Calculated properties

Compound, System, Theory, Remark, Difference in gas-referenced transition-state energy between the covered and clean surfaces (covered − clean) [eV]
MoI(ads) → Mo(ads) + I(ads) on O-covered Mo(110) (8.0 O atoms/nm²), 1.12 nm² of surface per periodic cell, r²SCAN+rVV10//rev-vdW-DF2, "the same calculation in rev-vdW-DF2 missed its lab check on clean surfaces' barriers; the barrier may be too high, as the path starts above the reactants' lowest state; the layer rearranges into a higher form than its reference, and a lower one may exist", 1.89
elementary step RuO₄* → RuO₃* + O* on CO-covered Ru(0001) with 5.9 preadsorbed CO per nm², 1.02 nm² of surface per periodic cell, rev-vdW-DF2, this method missed its lab check on clean surfaces' barriers; the clean surface's value is doubtful, 0.55